PuBr3-type neodymium(III) bromide, two-dimensional structure, 2-layer stack / LDA / total magnetic moment per atom 0.8 Bohr magnetons per atom
(1 1 0) Fr3FeF6 surface [Fm-3m, no. 225], 6.8 Å thick film / HSE06 / total magnetic moment per atom 0.5 Bohr magnetons per atom